rhombohedral Zr2InS (zirconium indium sulfide) (R3m, #160); HSE06 (remark: doubtful: it includes the strain energy of another functional's geometry); formation energy: -1.03 eV per atom
tetragonal intermetallic BaCd2AuZn (I4mm, #107); vdW-DF-cx (remark: doubtful: it includes the strain energy of another functional's geometry); formation energy: -0.38 eV per atom
orthorhombic YAgTe2 (yttrium silver telluride) (P212121, #19); LDA; formation energy: -0.92 eV per atom
trigonal FeSc5Po6 (P-31m, #162); rev-vdW-DF2 (remark: not the ground state; doubtful: it includes the strain energy of another functional's geometry); formation energy: -0.64 eV per atom
tetragonal Sr2CaInN (strontium calcium indium nitride) (P4/mmm, #123); WC; formation energy: -0.60 eV per atom
orthorhombic Ba2Co3IrAs4 (barium cobalt iridium arsenide) (C222, #21); HSE06 (remark: doubtful); formation energy: -0.70 eV per atom
CaTlO6I (P312); LDA; formation energy: -1.13 eV per atom
orthorhombic intermetallic TiRh5 (Cmmm, #65); r2SCAN; formation energy: -0.44 eV per atom
trigonal HfSrAs2O8 (P-3m1, #164); r2SCAN+D3(BJ); formation energy: -2.38 eV per atom
tetragonal FrRb2TaO4 (francium rubidium tantalum oxide) (I-42m, #121); HSE06; formation energy: -2.23 eV per atom
tetragonal intermetallic CaHf2Ir2 (I4/mmm, #139); r2SCAN-L; formation energy: -0.83 eV per atom
orthorhombic FrCsRhF5 (francium cesium rhodium fluoride) (Pmmm, #47); LDA (remark: doubtful: it includes the strain energy of another functional's geometry); formation energy: -2.38 eV per atom
orthorhombic HfSnS4 (hafnium tin sulfide) (Cmmm, #65); MACE-MPA-0 (machine-learned potential); formation energy: -0.83 eV per atom
cubic intermetallic Nb6RhPt (Pm-3, #200); PBEsol; formation energy: -0.36 eV per atom
rhombohedral CuGePS (R3m, #160); LDA (remark: doubtful: it includes the strain energy of another functional's geometry); formation energy: -0.28 eV per atom
monoclinic Tl2SnPbS3 (thallium tin lead sulfide) (Cm, #8); mBEEF (remark: doubtful: it includes the strain energy of another functional's geometry); formation energy: -0.42 eV per atom